Crystal	System	Method	Remark	Mean Br-Ge ICOHP (added Br bonded to 1 Ge) [eV]	Mean Br-Ge bond order ICOBI (added Br bonded to 1 Ge)
Ge(100)-(2×1), with one H on each dimer atom, after replacing 3.1 H per nm² by Br	1.28 nm² cell	r²SCAN+rVV10	from a provisional projection	-5.64	0.90